gaseous CoCl2(NH2), name: amidodichlorocobalt by G0W0@ωB97X-D3(BJ)//ωB97X-D3(BJ) (remark: not checked against measurements) -> BE of occupied level 19 (levels counted from the highest, degeneracies grouped) 15.2 eV, BE of occupied level 20 (levels counted from the highest, degeneracies grouped) 15.6 eV, BE of occupied level 21 (levels counted from the highest, degeneracies grouped) 16.7 eV, BE of occupied level 22 (levels counted from the highest, degeneracies grouped) 17.8 eV, BE of occupied level 23 (levels counted from the highest, degeneracies grouped) 18.1 eV, BE of occupied level 24 (levels counted from the highest, degeneracies grouped) 24.4 eV